Simulation summary

According to r²SCAN+rVV10, HNEtMe adsorbed on amorphous HfO2 with 6.7 OH per nm² (0.84 intact molecules per nm²) (remark: one small patch, and a learned potential made the glass) has a Bader charge on the adsorbate (net, positive for electron loss) of 0.05 e and an adsorption-induced vacuum level shift of -0.41 eV.
According to r²SCAN, an O atom (bonded to 1 In and 3 Zn; to 1 In, 1 Ga and 2 Zn without the defect; 2.29 Å from the defect) at an O vacancy (charge 0; the missing O was bonded to 1 In, 1 Ga and 2 Zn; nearest metals Zn at 1.7 Å, Zn at 1.7 Å, Ga at 1.7 Å, In at 2.4 Å and In at 3.4 Å) in InGaZnO4 (amorphous, quench rate = 270 K/ps) (remark: not checked against measurements; a learned potential made the glass; includes a lasting rearrangement of the glass; with the core hole its sign may differ) has an O 1s binding energy shift in the initial-state approximation, relative to the O mean in the pristine film of -0.29 eV and an initial-state oxygen 1s core-electron binding energy minus that of the same atom without the defect of -0.63 eV.